First-principles data

[LDA] C54 titanium disilicide (space group Fddd), under uniaxial strain of -3% in the [001] direction: theoretical band gap = 0.00 eV [observed: unstrained TiSi2 (face-centred orthorhombic, Fddd): band gap = 0 eV (a metal, no gap)]
[MACE-MPA-0 (machine-learned potential)] MnCoPtCu (space group Pmmm): bulk modulus = 179 GPa